First-principles data

a suspended 6-cation-layer-thick membrane cut parallel to the (010) plane of polar orthorhombic HfO2 (Pmn2_1) (H2O adsorbed on both surfaces at 2 per 26 Å² each, indexed to lattice parameters 3.4, 5.1 and 3.8 Å) was studied in HSE06 on r2SCAN+rVV10 geometries (remark: not checked against measurements), where its energy relative to the bulk monoclinic (P21/c) phase and free H2O at 0 K equals 173.2 meV per cation and its energy of the crystal that it was cut from relative to the bulk monoclinic (P21/c) phase equals 135.6 meV per cation.